Simulation summary

chalcopyrite ZnSnAs2(102) by DFT-r2SCAN => surface energy 0.70 J/m2
SrCrO4(001) (space group P21/c), no spin by DFT-r2SCAN => surface energy 0.38 J/m2
NdZr15O32 (space group P1) by PBE0 => formation energy -3.53 eV/atom
ZnZr8N4 (space group I4/m) by DFT-PBEsol => volume 15.8 Å³/atom
NiPtSi2 (space group Pmc21) by DFT-r2SCAN => magnetic moment 0.00 μB/atom
Be2TeSe (space group I-42d), elements: Be and Se by DFT-r2SCAN (remark: another defect is cheaper) => energy of the cheapest swap of Be and Se 10.01 eV
Nb5Ni4P4 (space group I4/m) by DFT-r2SCAN => share of the equilibrium shape on {001} 2.6 %
AcFeN2 (space group P3121) by r²SCAN+rVV10 => density 8.24 g/cm³, energy above competing phases -109 meV/atom, cohesive energy 5.58 eV/atom
Zr5N2 (space group C2/c) by DFT-r2SCAN => volume 17.4 Å³/atom
Y6CrGe2S14(001) (space group P1) by r²SCAN+rVV10 => semilocal electron affinity 3.99 eV, semilocal ionisation energy 4.52 eV
Ag6HgIn (space group Amm2) by DFT-r2SCAN => magnetic moment 0.00 μB/atom
Ru2Sn3 (space group I-42m), neutral Sn vacancy defect, Sn-rich by DFT-r2SCAN => formation energy 2.37 eV
Be2Sn2SbP3 (space group C2) by DFT-r2SCAN => formation energy -0.19 eV/atom
HfSn7O8(SO4)8 (space group P-1) by r²SCANh => formation energy -1.64 eV/atom
Mo2Ga (space group P-3m1) by DFT-r2SCAN => formation energy -0.02 eV/atom
KCdGe (space group P21/c), (011) surface by DFT-r2SCAN => surface energy 0.37 J/m2
Ni6SnSi(113) (space group P4/mmm) by DFT-r2SCAN => surface energy 1.87 J/m2
ScTiNi2Sn2 (space group R3m) by DFT-r2SCAN => bulk modulus 118 GPa
Ca2TmCu6Ge6 (space group Fmmm) by DFT-r2SCAN => shear modulus 50 GPa, Young's modulus 128 GPa
Ca2BiScO6 (space group P21/c) by evGW0 => theoretical band gap 4.58 eV
Hf2VAl3 (space group R-3m) by DFT-PBEsol => magnetic moment 0.00 μB/atom
AlTeI (space group P21/c), (100) surface by r²SCAN+rVV10 => ionization potential 6.33 eV
Lu2ZrO5 (space group C2/c) by DD-r²SCANH with spin-orbit coupling => theoretical band gap 6.96 eV
YPd2Al (space group P63/mmc) by DFT-r2SCAN => density 7.30 g/cm³, energy above competing phases -9 meV/atom, cohesive energy 4.94 eV/atom, states at Fermi level 0.54 per eV per atom